Within r2SCAN+rVV10, Ge1 S7 Sb3 Sc1 (P3m1, trigonal) (-3% axial strain in the [0001] direction) is found to have a V/N of 22.4 Å3/atom.
TaWO4 (P-6m2) was studied in r²SCAN, where its density of states within about 0.2 eV of the Fermi energy equals 0.502 states/eV per atom.
Within revTPSS, Lu1 O3 Y1 (P3m1, trigonal) (biaxial ε∥ = +2.4%, (0001) plane) is found to have a total energy per atom referenced to zero strain of 12.80 meV atom⁻¹ and a mean in-plane stress (negative in compression) of 6.413 GPa.
Within r²SCAN, Mo2 Nb1 (P-3m1, trigonal) is found to have a V/N of 16.3 Å3/atom.